Compound & Case & Theory & Remark & Result \\
\hline
F_O defect in a-In-Ga-Zn-O with a cation ratio of In:Ga:Zn = 3:1:1 & averaged over sites & HSE06 (relaxed in HSE06) + transition-state theory with r2SCAN prefactors & a learned potential made the glass; not checked against measurements; a lower hop is often missed; one hop doesn't show how mobile it is & log10(rate/s⁻¹) of the lowest-barrier F hop to a new site, q = +1, T = 100 °C -6.5; log10(rate/s⁻¹) of the lowest-barrier F hop to a new site, q = +1, T = 250 °C -1.0; log10(rate/s⁻¹) of the lowest-barrier F hop to a new site, q = +1, T = 400 °C 2.1 \\
interstitial H in amorphous In-Al-Zn oxide (In:Al:Zn = 3:1:2) & mean over sites & HISS + transition-state theory with r2SCAN prefactors & a learned potential made the glass; not checked against measurements; leaves out hops that are too fast for the theory, which lowers the mean & log10 k$_{hop}$(100 °C) in s⁻¹, minimum-E$_a$ H⁺ transfer to a neighbouring O, defect charge +1 3.8; log10 k$_{hop}$(250 °C) in s⁻¹, minimum-E$_a$ H⁺ transfer to a neighbouring O, defect charge +1 6.4; log10 k$_{hop}$(400 °C) in s⁻¹, minimum-E$_a$ H⁺ transfer to a neighbouring O, defect charge +1 7.9 \\
an O vacancy in amorphous In-La oxide (In:La = 5:1) & mean over sites & HSE06 + transition-state theory with r2SCAN prefactors & a learned potential made the glass; not checked against measurements; leaves out hops that are too fast for the theory, which lowers the mean & common logarithm of the vacancy jump frequency in s⁻¹ over the lowest barrier, charge state +2, at 100 °C 7.3; common logarithm of the vacancy jump frequency in s⁻¹ over the lowest barrier, charge state +2, at 250 °C 8.9 \\
O at an interstitial site in amorphous In-Ga-Zn oxide (In:Ga:Zn = 3:2:1 at. ratio) & averaged over sites & r2SCAN + transition-state theory & a learned potential made the glass; not checked against measurements; it may sooner change its charge at most sites; a lower hop is often missed & decimal logarithm of the lowest-barrier hop rate per second for the O–O dimer bond shifting to another pair of O, charge 0, at 100 °C -0.8; decimal logarithm of the lowest-barrier hop rate per second for the O–O dimer bond shifting to another pair of O, charge 0, at 250 °C 3.2; decimal logarithm of the lowest-barrier hop rate per second for the O–O dimer bond shifting to another pair of O, charge 0, at 400 °C 5.4 \\
interstitial O in amorphous InGaZnO4 (cooled at 3 K/ps) & mean over sites & HSE06 + transition-state theory with r2SCAN prefactors & a learned potential made the glass; not checked against measurements; it may sooner change its charge at some sites; a lower hop is often missed & log10 of the lowest-barrier hop rate per second, charge -2, spare oxide ion moving on, at 100 °C 2.6; log10 of the lowest-barrier hop rate per second, charge -2, spare oxide ion moving on, at 250 °C 5.5; log10 of the lowest-barrier hop rate per second, charge -2, spare oxide ion moving on, at 400 °C 7.1 \\
O vacancy filled by one H in amorphous SnO$_2$ & averaged over sites & HSE06 + transition-state theory with r2SCAN prefactors & a learned potential made the glass; not checked against measurements; in r2SCAN it would probably ionise first at some sites & log10(k/s⁻¹) of the lowest-barrier metal-to-metal H hop at 100 °C, q = +1 -7.7; log10(k/s⁻¹) of the lowest-barrier metal-to-metal H hop at 250 °C, q = +1 -1.7; log10(k/s⁻¹) of the lowest-barrier metal-to-metal H hop at 400 °C, q = +1 1.7 \\
a-In-Zn-O (In:Zn = 1:3) containing an O_i defect & averaged over sites & HSE06 (relaxed in HSE06) + transition-state theory with r2SCAN prefactors & a learned potential made the glass; not checked against measurements; it may sooner change its charge at some sites; a lower hop is often missed & log10 of the lowest-barrier hop rate per second, charge -2, spare oxide ion moving on, at 100 °C 3.6; log10 of the lowest-barrier hop rate per second, charge -2, spare oxide ion moving on, at 250 °C 6.2; log10 of the lowest-barrier hop rate per second, charge -2, spare oxide ion moving on, at 400 °C 7.7 \\